Benchmark for Be3Mn4Si3O12S (P-43n)

Density
- calculated, r2SCAN+U: 3.23 g/cm³
- experiment: 3.32 g/cm³ (helvite)
- experiment: 3.25 g/cm³ (helvine, calculated from X-ray cell)
- experiment: 3.3 g/cm³ (helvite)
- experiment: 3.23 g/cm³ (helvine, calculated from X-ray cell)

Lattice constant a
- calculated, GGA-PBE: 8.307 Å
- calculated, PBE+U: 8.385 Å
- calculated, r2SCAN+rVV10: 8.237 Å
- calculated, MS2: 8.253 Å
- calculated, DFT-LDA: 8.116 Å
- calculated, revPBE: 8.375 Å
- calculated, HSE: 8.283 Å
- calculated, r2SCAN+D4: 8.235 Å
- calculated, r²SCAN: 8.259 Å
- calculated, HSEsol: 8.221 Å
- calculated, PBE0: 8.281 Å
- calculated, GGA-PBEsol: 8.217 Å
- calculated, BEEF-vdW: 8.351 Å
- calculated, r2SCANh: 8.256 Å
- experiment: 8.291 Å (helvine)
- experiment: 8.291 Å (helvite)
- experiment: 8.25 Å (helvine)
- experiment: 8.294 Å (helvine)

Bulk modulus
- calculated, PBE0: 122 GPa
- calculated, PBEsol, Reuss's bound at 300 K, on the crystal relaxed again in that: 114 GPa
- calculated, AM05: 114 GPa
- calculated, BEEF-vdW: 109 GPa
- calculated, RPBE: 103 GPa
- calculated, PET-OMat, Reuss's bound at 300 K, on a structure that the potential relaxed and DFT didn't: 107 GPa
- calculated, GGA-PBE: 111 GPa
- calculated, GGA-PBEsol: 118 GPa
- calculated, revPBE: 105 GPa
- calculated, HSE: 122 GPa
- calculated, B3LYP: 118 GPa
- calculated, DFT-LDA: 126 GPa
- calculated, HSEsol: 127 GPa
- calculated, r²SCAN: 120 GPa
- experiment: 111 GPa (helvite, single crystal, single-crystal compression)